Task: estimate the GGA-PBE result for SiGe [P-6m2].
Answer: lowest Γ-point phonon frequency excluding acoustic modes (imaginary reported as negative) 51.73 cm^-1

Q: What does PET-OMat-S (machine-learned potential) give for Al4HfZrC5 [R3m]?
A: The lowest Γ-point phonon frequency excluding acoustic modes (imaginary reported as negative) is 97.58 cm^-1.

Q: What does GGA-PBEsol give for WSiAs [P4/nmm]?
A: The lowest Γ-point phonon frequency excluding acoustic modes (imaginary reported as negative) is 115.1 cm^-1.

Task: estimate the MACE-MPA-0 (machine-learned potential) result for the Mn-Cu-Cd compound MnCuCd₂ [P4/mmm, no. 123].
Answer: lowest Γ-point phonon frequency excluding acoustic modes (imaginary reported as negative) 84.26 cm^-1

Q: What does GGA-PBEsol give for gallium vanadium carbide (GaVC₂) [P6₃mc, no. 186]?
A: The lowest Γ-point phonon frequency excluding acoustic modes (imaginary reported as negative) is 80.02 cm^-1.

Q: What does MACE-MPA-0+D3(BJ) (machine-learned potential) give for InGaPAs [Pmm2, no. 25] (+1.5% biaxial strain parallel to (001), zero out-of-plane strain)?
A: The lowest Γ-point phonon frequency excluding acoustic modes (imaginary reported as negative) is 72.28 cm^-1.

Q: What does MACE-MPA-0 (machine-learned potential) give for RuPdSi2 [Pmn21]?
A: The lowest Γ-point phonon frequency excluding acoustic modes (imaginary reported as negative) is 98.68 cm^-1.

Task: estimate the MACE-MPA-0 (machine-learned potential) result for calcium iron hydride [Fm3̄m, no. 225].
Answer: lowest Γ-point phonon frequency excluding acoustic modes (imaginary reported as negative) 196.7 cm^-1

Q: What does r²SCAN give for WC-type MoN [P-6m2] (-1% uniaxial strain along [1-100])?
A: The lowest Γ-point phonon frequency excluding acoustic modes (imaginary reported as negative) is 493.2 cm^-1.

Task: estimate the LDA result for Al₃P₂As [P3m1, no. 156].
Answer: lowest Γ-point phonon frequency excluding acoustic modes (imaginary reported as negative) 75.98 cm^-1

Q: What does PET-OMat-S (machine-learned potential) give for indium gold antimonide (InAuSb₂) [P3m1, no. 156] (constrained to the InGaSb₂ lattice)?
A: The lowest Γ-point phonon frequency excluding acoustic modes (imaginary reported as negative) is 18.66 cm^-1.

Q: What does GGA-PBE give for a sheet of NbWTe4?
A: The lowest Γ-point phonon frequency excluding acoustic modes (imaginary reported as negative) is 66.42 cm^-1.

Q: What does LDA give for the Co-Al compound CoAl₂ [P3̄m1, no. 164]?
A: The lowest Γ-point phonon frequency excluding acoustic modes (imaginary reported as negative) is 179.0 cm^-1.

Q: What does GGA-PBE give for Zr₃Te₂S [R32, no. 155] ((0001)-plane biaxial strain: -0.8%)?
A: The lowest Γ-point phonon frequency excluding acoustic modes (imaginary reported as negative) is 113.5 cm^-1.

Q: What does GGA-PBE give for WGeSi [I4mm]?
A: The lowest Γ-point phonon frequency excluding acoustic modes (imaginary reported as negative) is 177.5 cm^-1.

Task: estimate the r²SCAN result for wurtzite boron phosphide.
Answer: lowest Γ-point phonon frequency excluding acoustic modes (imaginary reported as negative) 224.1 cm^-1 and average high-frequency dielectric constant 8.676
When BP (zincblende, F-43m) is measured, the electronic permittivity is 8.6.

Task: estimate the optB88-vdW result for carbon [Fmmm, no. 69] (+1% uniaxial strain parallel to [100]).
Answer: lowest Γ-point phonon frequency excluding acoustic modes (imaginary reported as negative) 845.5 cm^-1

Q: What does optB88-vdW give for 2H-tungsten diselenide [P6₃/mmc, no. 194]?
A: The lowest Γ-point phonon frequency excluding acoustic modes (imaginary reported as negative) is 23.11 cm^-1.

Task: estimate the Stillinger-Weber (force field) result for a 2D slab of molybdenum tungsten telluride (MoW₂Te₆).
Answer: lowest Γ-point phonon frequency excluding acoustic modes (imaginary reported as negative) 97.56 cm^-1

Q: What does PET-MAD-S 1.6 (machine-learned potential) give for zinc hafnium phosphide (ZnHfP₂) [R3m, no. 160] (4 GPa)?
A: The lowest Γ-point phonon frequency excluding acoustic modes (imaginary reported as negative) is 42.42 cm^-1.

Task: estimate the SevenNet-0 (machine-learned potential) result for Zn₂HfGeO₆ [R3, no. 146].
Answer: lowest Γ-point phonon frequency excluding acoustic modes (imaginary reported as negative) 86.04 cm^-1

Task: estimate the MACE-MPA-0 (machine-learned potential) result for Au2Cu2InSb [I4mm].
Answer: lowest Γ-point phonon frequency excluding acoustic modes (imaginary reported as negative) 33.93 cm^-1

Q: What does MACE-MPA-0 (machine-learned potential) give for half-Heusler MnPtSn (3 GPa)?
A: The lowest Γ-point phonon frequency excluding acoustic modes (imaginary reported as negative) is 153.0 cm^-1.

Task: estimate the PET-OMat-S (machine-learned potential) result for HfZrSn2O8 [Pmmm].
Answer: lowest Γ-point phonon frequency excluding acoustic modes (imaginary reported as negative) 17.62 cm^-1

Q: What does LDA give for MgZnO2 [P-4m2] (+1.8% shear strain between [100] and [001])?
A: The lowest Γ-point phonon frequency excluding acoustic modes (imaginary reported as negative) is 185.3 cm^-1, the average high-frequency dielectric constant is 3.709 and the isotropically averaged refractive index n(λ → ∞) is 1.926.

Task: estimate the WC result for lithium niobium selenide (Li₂NbSe₂) [P4̄m2, no. 115].
Answer: lowest Γ-point phonon frequency excluding acoustic modes (imaginary reported as negative) 70.22 cm^-1

Task: estimate the GGA-PBEsol result for CSi₅N₈ [F4̄3m, no. 216].
Answer: lowest Γ-point phonon frequency excluding acoustic modes (imaginary reported as negative) 291.2 cm^-1, average high-frequency dielectric constant 5.615, isotropically averaged refractive index n(λ → ∞) 2.369 and ne − no 0.000

Q: What does GGA-PBEsol give for indium gallium aluminum sulfide (In₂GaAlS₆) [P6̄m2, no. 187] (2 GPa)?
A: The lowest Γ-point phonon frequency excluding acoustic modes (imaginary reported as negative) is -122.7 cm^-1.

Task: estimate the PET-OMat-S+D3(BJ) (machine-learned potential) result for Ti3Si3N8 [P-6].
Answer: lowest Γ-point phonon frequency excluding acoustic modes (imaginary reported as negative) 87.27 cm^-1

Task: estimate the PET-OMat-S (machine-learned potential) result for Sc₂ZrAs₂Se₂ [Pmmm, no. 47].
Answer: lowest Γ-point phonon frequency excluding acoustic modes (imaginary reported as negative) 30.66 cm^-1

Q: What does GGA-PBEsol give for yttrium lutetium scandium oxide (Y₂LuScO₆) [P6̄m2, no. 187]?
A: The lowest Γ-point phonon frequency excluding acoustic modes (imaginary reported as negative) is 73.28 cm^-1, the average high-frequency dielectric constant is 4.232, the isotropically averaged refractive index n(λ → ∞) is 2.057 and the ne − no is -0.012.

Task: estimate the SevenNet-0 (machine-learned potential) result for magnesium cadmium oxide (Mg₃Cd₅O₈) [Pm, no. 6].
Answer: lowest Γ-point phonon frequency excluding acoustic modes (imaginary reported as negative) 51.53 cm^-1